Simulation summary

Crystal  Case  Theory  Remark  Result
Ni3Ge/BeTe (110)  -  r²SCAN  -  interface energy 1.52 J/m²
Pnma YScO3 (110) with a P63/mmc Cr2AlC (0001) overlayer  -  r2SCAN+rVV10  -  shortest distance across 1.99 Å; interface dipole 2.65 eV
F-43m ZnTe (110) contacted by Pm-3m ZrRu (100)  -  r2SCAN+rVV10 with HSE06 band edges  this method failed a lab check: a barrier's change between two metals on one substrate  electron barrier 1.52 eV; hole barrier 0.52 eV
amorphous Si0.5Ti0.5O1.22N0.52 on an InGaP2 substrate  -  r²SCAN  a learned potential made the glass; this method failed its lab check  insulator density 2.801 g/cm³; insulator's optical permittivity 3.777
Ru3Fe on top of amorphous Al2O3  -  r²SCAN  a learned potential made the glass  work function of the parted electrode 4.586 eV; unrelaxed work of separation 1.558 J/m²
P-31m CaSb2O6(10-11) on R-3m TlErS2(0001)  -  r2SCAN+rVV10  -  work of separation 0.28 J/m²; shortest distance across 2.80 Å; interface dipole 0.14 eV
Zn/AlN (000-1)  -  r2SCAN with HSE06 band edges  this method failed its lab check  electron barrier 3.06 eV; hole barrier 2.55 eV
largely disordered Cu3Ba on top of amorphous Al2O3, with 4.5 O/nm² at the interface  -  r2SCAN with HSE06 band edges  a learned potential made the glass; doubtful  hole barrier 4.887 eV
ZrB2/c-BN (001)  -  r²SCAN  -  interface energy 4.00 J/m²
TiN/InAlAs2 (110)  -  r2SCAN with HSE06 band edges  this method failed a lab check: a barrier's change between two contacts on one III–V crystal; this method failed a lab check: a barrier's change between two nitrides or other such compounds on Si or Ge  electron barrier 0.36 eV; hole barrier 1.00 eV
R-3m Th3N4 (0001) with a Fd-3m Ge (111) overlayer  -  r2SCAN+rVV10  -  shortest distance across 1.88 Å
Sc3Si5/6H-SiC (0001)  -  r²SCAN  -  interface energy 1.34 J/m²
R-3m MgAl2Se4(0001) on R-3 ZnTiO3(0001)  -  r2SCAN+rVV10  -  work of separation 0.38 J/m²; shortest distance across 2.83 Å; interface dipole -0.63 eV
crystalline Hf3NbC4 on top of amorphous HfO2  -  r2SCAN with HSE06 band edges  a learned potential made the glass; doubtful  hole barrier 3.864 eV
amorphous Ta0.7La0.3O2.2 on monolayer WSe2  -  dielectric-dependent PBE0  a learned potential made the glass; this method failed its lab check  theoretical insulator gap 5.727 eV
LaAl0.5Sc0.5O3/CaZrO3 on CaZrO3(001)  -  a dielectric-dependent hybrid+SOC  -  hole barrier from the first layer into the second 0.539 eV; theoretical first layer's gap 6.223 eV; theoretical second layer's gap 6.155 eV
Fm-3m SrSe (100) with a C2/m CuAl (001) overlayer  -  r2SCAN+rVV10  -  shortest distance across 2.47 Å; interface dipole 1.58 eV
β-(AlxGa1−x)2O3 (x = 0.25)/β-Al1.5In0.25Ga0.25O3 heterojunction grown on β-Al0.5Ga1.5O3(−201)  -  a dielectric-dependent hybrid+SOC  -  electron barrier from the first layer into the second 0.672 eV; theoretical first layer's gap 5.554 eV; theoretical second layer's gap 6.337 eV
P21/c Ba3As14 (001) contacted by P-6m2 MoP (10-10)  -  r2SCAN+rVV10 with HSE06 band edges  this method failed a lab check: a barrier's change between two metals on one substrate  electron barrier 0.45 eV; hole barrier 1.31 eV
crystalline AuPt on top of amorphous ZrO2, with 2 O/nm² at the interface  -  r²SCAN  a learned potential made the glass; this method failed its lab check  effective work function 5.629 eV
C occupying the Si site at the SiO2/Si(111) boundary, graded model  0.49×10¹⁴ cm⁻²  r²SCAN  an idealized interface; this method failed its lab check  segregation energy (from the interior of Si) -0.47 eV; potential step from the dopant (rise of SiO2's bands against Si's) -0.02 eV
Fm-3m CeO2(110) on P-43m Cu3TaSe4(110)  -  r2SCAN+rVV10  -  shortest distance across 1.97 Å
I4/mcm CuAl2(110) on P4/mmm TiAl(101)  -  r2SCAN+rVV10  -  work of separation 3.09 J/m²; shortest distance across 2.58 Å; contact potential 0.07 eV
Cd(0001) on TiSi-ended Ti5Si3(0001) (Mn5Si3 structure)  -  r2SCAN+rVV10  -  work of separation 1.76 J/m²; work of adhesion (at most twice the metal's surface energy) 0.92 J/m²; contact angle 0 degrees; spacing 2.65 Å
Sc5Si3/Si (110), with Cl segregated at the interface  -  r2SCAN with HSE06 band edges  this method failed its lab check  electron barrier 0.31 eV; hole barrier 0.81 eV
vertical WSe2/WSi2N4 heterostructure of monolayers  -  r2SCAN+rVV10 with HSE06 band edges  -  electron barrier from the lower sheet into the upper -0.528 eV
Pd2Ga/β-Ga2O3 (001)  -  r²SCAN  -  interface energy 1.66 J/m²
vertical ZrSe2/PtSeTe heterostructure of monolayers  -  r2SCAN+rVV10 with HSE06 band edges  unreliable, as it has next to no gap; this method failed a lab check: barrier for holes  hole barrier from the lower sheet into the upper 0.950 eV
P4/nmm Ba2OTe (001)/Pnna GeAsSe (001) heterointerface  -  r2SCAN+rVV10 with HSE06 band edges  -  valence offset (film less substrate) 1.09 eV; conduction offset (film less substrate) 1.23 eV
Si→B substitution at the CoSi(001)/Si(001) junction interface  0.67×10¹⁴ cm⁻²  r²SCAN  an idealized interface; this method failed its lab check  shift of the electron barrier (doped less clean) 0.07 eV
TiAl (101)/TaN-ended Ta2N (11−21) (ε-Fe2N structure) interface  -  r2SCAN+rVV10  -  spacing 2.22 Å
Cu (111)/Y2Si2O7 (111) (thortveitite structure) interface  -  r2SCAN+rVV10  -  spacing 1.99 Å